At the LDA level, ordered In<sub>0.375</sub>Al<sub>0.125</sub>Ga<sub>0.5</sub>As in Pm shows a computed band gap of 0.20 eV.